{"formula": "Zr3TiO8", "sg": "I-42m, no. 121", "xc": "DFT-HSE06", "magnetization M [Bohr magnetons per atom]": 0.00}
{"formula": "YTaB4", "sg": "P6/mmm, no. 191", "xc": "DFT-r2SCAN", "magnetization M [Bohr magnetons per atom]": 0.00}